According to HSE06-D3(BJ)//r2SCAN+rVV10, bis(ethylcyclopentadienyl)ruthenium adsorbed on a full inhibitor layer of (dimethylamino)dimethyl(3,3,3-trifluoropropyl)silane (bound by SiMe2(C2H4CF3)(NMe2) + H* → SiC5H10F3* + C2H7N; 2.1 per nm²) on a-SiO2 slab with 4.1 surface OH per nm² (slab cell with a surface area of 1.45 nm²) (remark: not checked against measurements; one patch of a glass that a learned potential made; the slab has a lower form) has an adsorption energy for molecular (undissociated) adsorption, negative if favorable of -0.73 eV.
According to transition-state theory on rev-vdW-DF2//r2SCAN+rVV10, the reaction Si(OH)(OtBu)3 → Si(OtBu)3* + OH* (Si(OH)(OtBu)3 = tris(tert-butoxy)(hydroxy)silane) at a full inhibitor layer of butanethiol (bound by BuSH → C4H9S* + ½ H2; 5.9 per nm²) on clean (110) facet of Mo (supercell area 1.54 nm², p_gas = 10 Pa) (remark: not checked against measurements; a structure isn't fully relaxed; a surface atom is drawn up, over an unknown barrier; from a constrained structure, not a true saddle; with estimated vibrations) has a base-10 logarithm of the unimolecular rate constant from the adsorbed state in s⁻¹ at 250 °C of -76.6.
At the rev-vdW-DF2//r2SCAN+rVV10 level, the reaction O-H* + Hf(NEtMe)4 → O-Hf(NEtMe)3* + HNEtMe (Hf(NEtMe)4 = tetrakis(ethylmethylamido)hafnium) on surface-hydroxylated (-111)-oriented monoclinic HfO2 carrying 2.3 terminally bound and 2.3 bridged OH per nm² (slab cell with a surface area of 1.31 nm²) (remark: not checked against measurements) shows an energy of the adsorbed products relative to the separated reactants of -2.47 eV, a net reaction energy with reactants and products at infinite separation of -2.12 eV, a reaction energy from the separated reactants to the separated products, with the surface annealed of -2.38 eV and a byproduct desorption energy, E_des of 0.36 eV.
According to transition-state theory on r2SCAN+rVV10, H2 adsorbed on a full inhibitor layer of HCOOH (bound by HCOOH → CHO2* + ½ H2; 5.6 per nm²) on clean (100) surface of TiN (slab cell with a surface area of 1.78 nm²) (remark: this method missed its lab check on layers' densities and losses) has a lg(A/s⁻¹) for desorption of the undissociated molecule, T = 250 °C of 12.7, a log10(k_des/s⁻¹) for molecular desorption at 150 °C of 12.9, a log10(k_des/s⁻¹) for molecular desorption at 250 °C of 12.9, a log10(k_des/s⁻¹) for molecular desorption at 350 °C of 12.8 and a log10(k_des/s⁻¹) for molecular desorption at 450 °C of 12.8.